triclinic MoTe$_{3}$O$_{12}$ (P-1, No. 2); r2SCAN+rVV10; shear modulus: 113 GPa; Young's modulus: 249 GPa
trigonal calcium magnesium nitride (0001)/tetragonal Ca$_{4}$As$_{2}$O (001) junction; r2SCAN+rVV10; work of separation: 0.852 J/m²; shortest distance across: 2.42 Å; interface dipole: -0.495 eV
fcc silver (100)/cubic potassium tantalate (100) junction; r2SCAN+rVV10 (remark: this method failed a lab check: work of separation); work of separation: 0.386 J/m²
InAs0.5625P0.4375/In0.75Al0.25P on InP(001); HSE06 with spin–orbit coupling; electron barrier from the first layer into the second: 0.592 eV; hole barrier from the first layer into the second: 0.400 eV; calculated first layer's gap: 0.767 eV; calculated second layer's gap: 1.76 eV
fcc aluminum (110) contact to orthorhombic yttrium orthoferrite (001); r2SCAN+rVV10 with HSE06 band edges (remark: this method failed a lab check: a barrier's change between two metals on one substrate); electron barrier: 0.953 eV; hole barrier: 2.68 eV
F-43m GaN(110) on Pa-3 RuTe2(110), fit 2; r2SCAN+rVV10 with HSE06 band edges; valence offset (film less substrate): -1.01 eV; conduction offset (film less substrate): 1.30 eV
hexagonal Nb$_{3}$N$_{2}$ (P6$_{3}$22, No. 182); r2SCAN+rVV10; density: 8.25 g/cm³; energy above competing phases: 55 meV/atom; cohesive energy: 7.15 eV/atom; states at Fermi level: 0.45 per eV per atom
cubic indium phosphide (110)/tetragonal cadmium tin phosphide (110) junction; r2SCAN+rVV10; work of separation: 1.64 J/m²; shortest distance across: 2.52 Å; interface dipole: -0.0417 eV
tungsten disilicide contact on indium arsenide (001); r2SCAN with HSE06 band edges (remark: this method failed a lab check: a barrier's change between two contacts on one III–V crystal; this method failed a lab check: a barrier's change between two nitrides or other such compounds on Si or Ge); electron barrier: -0.280 eV; hole barrier: 0.529 eV
Ru(0001) on ZnWO4(010) (wolframite structure); r2SCAN+rVV10 with HSE06 band edges; electron barrier: 0.534 eV
Fm-3m Pt(111) on R-3m BaTiF6(11-20); r2SCAN+rVV10 with HSE06 band edges (remark: this method failed a lab check: a barrier's change between two metals on one substrate); electron barrier: 1.41 eV; hole barrier: 5.23 eV
fcc silver (100)/perovskite lanthanum lutetium oxide (001) junction, fit 4; r2SCAN+rVV10 (remark: this method failed a lab check: work of separation); work of separation: 1.05 J/m²